Simulation summary

| crystal | symmetry | system | theory | remark | result |
|---|---|---|---|---|---|
| monoclinic ZrO2 | P2_1/c, #14 | La incorporated on the Zr sublattice neighboring a missing O atom, charge +2, spin 1/2, on the O site with 3 Zr at a mean 2.09 Å, about C1 symmetry, nucleus: Zr with 6 O at 1.98 to 2.15 Å, 2.15 Å from the atom with the most spin | r²SCAN on HSE06 geometries | - | e²qQ/h (⁹¹Zr) 53.1 MHz; spin density integrated over the atom's Voronoi cell -0.022 electrons |
| HfZrO4 | Pc | Rh on Hf's site, polar orthorhombic phase, Hf and Zr in alternate (001) planes, charge -2, spin 1/2, about C1 symmetry, nucleus: Zr with 7 O at 1.96 to 2.29 Å, 3.49 Å from the atom with the most spin | r²SCAN on HSE06 geometries | not checked against measurements | e²qQ/h (⁹¹Zr) -41.8 MHz |
| HfO2 | Pca2_1, #29 | F incorporated on the O sublattice neighboring Zr incorporated on the Hf sublattice, charge 0, spin 1/2, on the O site with 3 Hf at a mean 2.10 Å, about C1 symmetry, nucleus: Zr with 6 O at 2.10 to 2.38 Å and 1 F at 2.21 Å, part of the defect and with the most spin | DD-PBE0 on HSE06 geometries | not checked against measurements; the electron may be partly the host's own | e²qQ/h (⁹¹Zr) 25.2 MHz |